Within r2SCAN, monoclinic HfO₂ in P2₁/c ([001]–[010] shear strain: +2.25%) is found to have a ΔE vs. the undeformed cell of 1.841 meV atom⁻¹ and a shear stress τ of 2.266 GPa.